First-principles data

Pt<sub>6</sub>CuSb (Fm-3m), germanium replacing antimony (Ge<sub>Sb</sub>), 1 out of 4 / GAM / near-Fermi-level density of states (DOS, window half-width ≈ 0.4 eV) 0.761 states/eV per atom
Hf<sub>5</sub>TiSi<sub>4</sub> (P4/m) / r²SCAN / near-Fermi-level density of states (DOS, window half-width ≈ 0.4 eV) 0.666 states/eV per atom / energy of mixing ΔE<sub>mix</sub> (reference states: Hf<sub>3</sub>Si<sub>2</sub> and Ti<sub>3</sub>Si<sub>2</sub>, both in space group P4/mbm) -0.688 meV/atom
Pd<sub>5</sub>Sn (R32) / AM05 / near-Fermi-level density of states (DOS, window half-width ≈ 0.4 eV) 0.792 states/eV per atom
Hf<sub>2</sub>ZrNi<sub>4</sub>Si<sub>4</sub> (C2/m), neutral vacant hafnium site (Vac<sub>Hf</sub>), calculated in a cell of 33 atoms / GGA-PBEsol / near-Fermi-level density of states (DOS, window half-width ≈ 0.4 eV) 0.491 states/eV per atom
Y<sub>2</sub>ZrRh<sub>3</sub> (P-3m1) / r²SCAN / near-Fermi-level density of states (DOS, window half-width ≈ 0.4 eV) 0.581 states/eV per atom
HfPt<sub>3</sub>Se<sub>5</sub>Te<sub>3</sub> (P3m1), sulfur replacing tellurium (S<sub>Te</sub>) (site 2 of 3), 1 out of 9 / HSE06+D3(BJ) / near-Fermi-level density of states (DOS, window half-width ≈ 0.4 eV) 0.190 states/eV per atom
PdPt<sub>3</sub>Ge<sub>2</sub> (Pmc2<sub>1</sub>), neutral vacant platinum site (Vac<sub>Pt</sub>) (site 1 of 3), calculated in a cell of 24 atoms / r2SCAN+SOC / near-Fermi-level density of states (DOS, window half-width ≈ 0.4 eV) 0.225 states/eV per atom
Hf<sub>2</sub>PtAl<sub>2</sub> (P4/mbm) / r²SCAN / near-Fermi-level density of states (DOS, window half-width ≈ 0.4 eV) 0.357 states/eV per atom
Sc3SnN2 (P63/mmc), neutral Sn interstitial, 36-atom cell / GGA-PBEsol / near-Fermi-level density of states (DOS, window half-width ≈ 0.4 eV) 0.279 states/eV per atom
Sc<sub>5</sub>Se<sub>4</sub>S (Immm) / LDA / near-Fermi-level density of states (DOS, window half-width ≈ 0.4 eV) 0.641 states/eV per atom
Pd<sub>3</sub>Ag<sub>7</sub> (P-1), zinc replacing silver (Zn<sub>Ag</sub>) (site 3 of 4), 1 out of 21 / r²SCAN / near-Fermi-level density of states (DOS, window half-width ≈ 0.4 eV) 0.271 states/eV per atom
Sc<sub>3</sub>InC (R-3m), germanium replacing indium (Ge<sub>In</sub>), 1 out of 7 / HSE06 / near-Fermi-level density of states (DOS, window half-width ≈ 0.4 eV) 0.177 states/eV per atom
Nb<sub>4</sub>CoRu<sub>3</sub>Al<sub>2</sub> (C2) / HSE06 / near-Fermi-level density of states (DOS, window half-width ≈ 0.4 eV) 0.506 states/eV per atom
LaAu<sub>2</sub>Zn<sub>2</sub> (I4/mmm), neutral vacant gold site (Vac<sub>Au</sub>), calculated in a cell of 25 atoms / GGA-PBEsol / near-Fermi-level density of states (DOS, window half-width ≈ 0.4 eV) 0.561 states/eV per atom
D019 Ti3Sn (P63/mmc) / WC / near-Fermi-level density of states (DOS, window half-width ≈ 0.4 eV) 1.254 states/eV per atom
Nb<sub>10</sub>MoWSn<sub>4</sub> (I-42m) / WC / near-Fermi-level density of states (DOS, window half-width ≈ 0.4 eV) 1.024 states/eV per atom
Nb<sub>3</sub>In (Pm-3n), molybdenum replacing niobium (Mo<sub>Nb</sub>), 1 out of 24 / GGA-PBEsol / near-Fermi-level density of states (DOS, window half-width ≈ 0.4 eV) 1.276 states/eV per atom
Ta<sub>5</sub>Si<sub>3</sub> (Fmmm), platinum replacing silicon (Pt<sub>Si</sub>) (10-fold site), 1 out of 12 / GGA-PBEsol / near-Fermi-level density of states (DOS, window half-width ≈ 0.4 eV) 0.350 states/eV per atom
Cr<sub>2</sub>WMoC<sub>4</sub> (Pmm2), cobalt replacing chromium (Co<sub>Cr</sub>) (site 2 of 2), 1 out of 8 / GGA-PBEsol / near-Fermi-level density of states (DOS, window half-width ≈ 0.4 eV) 0.341 states/eV per atom
LaNi<sub>6</sub>Ge<sub>4</sub> (P-6m2), zinc replacing germanium (Zn<sub>Ge</sub>) (9-fold site), 1 out of 12 / optB88-vdW / near-Fermi-level density of states (DOS, window half-width ≈ 0.4 eV) 0.589 states/eV per atom
Ca<sub>3</sub>In<sub>4</sub>Ge<sub>2</sub> (P31m), neutral vacant indium site (Vac<sub>In</sub>) (12-fold site), calculated in a cell of 27 atoms / GGA-PBEsol / near-Fermi-level density of states (DOS, window half-width ≈ 0.4 eV) 0.336 states/eV per atom
YSc<sub>2</sub>InN (P4/mmm), neutral vacant indium site (Vac<sub>In</sub>), calculated in a cell of 30 atoms / optB88-vdW / near-Fermi-level density of states (DOS, window half-width ≈ 0.4 eV) 0.678 states/eV per atom
Sc<sub>2</sub>ZrO (Cmmm) / r²SCAN / near-Fermi-level density of states (DOS, window half-width ≈ 0.4 eV) 0.845 states/eV per atom
Rb<sub>4</sub>Fe<sub>2</sub>S<sub>5</sub> (P-1) / GGA-PBEsol (remark: not the ground state) / near-Fermi-level density of states (DOS, window half-width ≈ 0.4 eV) 0.461 states/eV per atom / spin polarization P close to the Fermi level 19.77 % / largest single-site spin moment (m<sub>max</sub>) 2.851 Bohr magnetons
Pd<sub>4</sub>BiP (Cm) / GGA-PBEsol / near-Fermi-level density of states (DOS, window half-width ≈ 0.4 eV) 0.364 states/eV per atom
FePd<sub>6</sub>Al (P4/mmm), lead replacing aluminum (Pb<sub>Al</sub>), 1 out of 4 / r²SCAN / near-Fermi-level density of states (DOS, window half-width ≈ 0.4 eV) 0.673 states/eV per atom / spin polarization P close to the Fermi level -19.45 % / total magnetization of the cell 18.54 Bohr magnetons / largest single-site spin moment (m<sub>max</sub>) 3.604 Bohr magnetons
Ba<sub>2</sub>CaRuO<sub>6</sub> (I4/m), sulfur replacing oxygen (S<sub>O</sub>) (site 1 of 2), 16.7% S doping / MN15-L (remark: not the ground state) / near-Fermi-level density of states (DOS, window half-width ≈ 0.4 eV) 0.443 states/eV per atom / spin polarization P close to the Fermi level 64.64 % / total magnetization of the cell 2 Bohr magnetons / largest single-site spin moment (m<sub>max</sub>) 1.530 Bohr magnetons
Zr4C2SiSn (P-6m2), neutral Si-on-C antisite, 32-atom cell / vdW-DF3-opt2 / near-Fermi-level density of states (DOS, window half-width ≈ 0.4 eV) 0.377 states/eV per atom
RuRh<sub>2</sub>Ga<sub>3</sub> (P-3m1), neutral vacant gallium site (Vac<sub>Ga</sub>) (next to 7 Rh and 1 Ru), calculated in a cell of 36 atoms / HSE06 (remark: doubtful) / near-Fermi-level density of states (DOS, window half-width ≈ 0.4 eV) 0.246 states/eV per atom
Ba<sub>3</sub>FeTa<sub>2</sub>O<sub>9</sub> (P-3m1), neutral vacant oxygen site (Vac<sub>O</sub>) (next to 2 Ta), calculated in a cell of 30 atoms / r²SCAN / near-Fermi-level density of states (DOS, window half-width ≈ 0.4 eV) 0.128 states/eV per atom / spin polarization P close to the Fermi level -55.76 % / total magnetization of the cell 7.613 Bohr magnetons / largest single-site spin moment (m<sub>max</sub>) 3.556 Bohr magnetons
Nb<sub>4</sub>NiGa (P4/mcc), neutral vacant niobium site (Vac<sub>Nb</sub>), calculated in a cell of 24 atoms / r2SCAN+rVV10 / near-Fermi-level density of states (DOS, window half-width ≈ 0.4 eV) 0.856 states/eV per atom
MoRu5Al4 (P4/mmm), Si substituting for Al (8-fold site), 1 in 16 / GGA-PBEsol / near-Fermi-level density of states (DOS, window half-width ≈ 0.4 eV) 0.667 states/eV per atom